Y$_2$Sc$_3$N$_5$ (space group C2/m, monoclinic), neutral nitrogen-on-scandium antisite defect (site 2 of 2), 30-atom cell, from the pure elements | DFT (PBE) (remark: doubtful: it includes the strain energy of another functional's geometry) | energy of formation 8.50 eV
α-SnO (space group P4/nmm), neutral Sn vacancy, 32-atom cell, Sn-rich | PET-OMat-S (machine-learned potential) (remark: doubtful: it includes the strain energy of another functional's geometry) | energy of formation 2.24 eV
ordered Sr$_{0.5}$Ca$_{1.5}$HgSn (space group P$\bar{4}$m2, tetragonal), neutral calcium-on-mercury antisite defect, 32-atom cell, from the pure elements | DFT (PBEsol) (remark: doubtful: it includes the strain energy of another functional's geometry) | energy of formation 0.72 eV
chalcopyrite copper gallium selenide, neutral native selenium interstitial, 32-atom cell, from the pure elements | DFT (PBE) (remark: doubtful: it includes the strain energy of another functional's geometry) | energy of formation 2.59 eV
ZrPtSi (space group Pnma, orthorhombic), neutral native zirconium interstitial, 24-atom cell, from the pure elements | RPBE (remark: doubtful: it includes the strain energy of another functional's geometry) | energy of formation 8.41 eV
Mg$_3$NiF$_8$ (space group P2/m, monoclinic), neutral interstitial hydrogen atom, 24-atom cell, from the pure elements | r2SCAN meta-GGA (remark: doubtful: it includes the strain energy of another functional's geometry) | energy of formation 2.83 eV
PbB$_2$SnO$_6$ (space group R$\bar{3}$, rhombohedral), neutral lead-on-tin antisite defect, 40-atom cell, from the pure elements | PET-OMat-S (machine-learned potential) | energy of formation 2.58 eV
CsCl-type MgSc, neutral magnesium vacancy, 32-atom cell, Mg-rich | r2SCAN meta-GGA | energy of formation 1.91 eV
In$_3$Al$_2$GaN$_6$ (space group P31m, trigonal), neutral gallium-on-aluminum antisite defect, 36-atom cell, from the pure elements | DFT (PBEsol) | energy of formation 1.65 eV
Pb$_2$Si$_3$C$_5$ (space group C2, monoclinic), neutral native lead interstitial, 30-atom cell, from the pure elements | AM05 (remark: doubtful: it includes the strain energy of another functional's geometry) | energy of formation 8.06 eV
HfTa2Si6 (space group C222), neutral Si vacancy (10-fold site), 36-atom cell, from the pure elements | PET-OMat-S (machine-learned potential) | energy of formation 1.79 eV
LiBa3N (space group P63/mmc), neutral N vacancy, 30-atom cell, from the pure elements | PET-OMat-S (machine-learned potential) | energy of formation 1.67 eV